crystal; space group; method; result
NbSeBr; #160; r²SCAN+D4; E_form -1.10 eV per atom
LaSbTe; P4/nmm; rev-vdW-DF2; "theoretical density 6.94 g cm⁻³; ΔE vs. competing phases 9 meV atom⁻¹; Fermi-level density of states 0.20 per eV per atom"
SnSr3Se4; #160; HSE06; computed bandgap energy 1.21 eV
TcMnO3; #161; r²SCAN+U+rVV10; E_form -1.85 eV per atom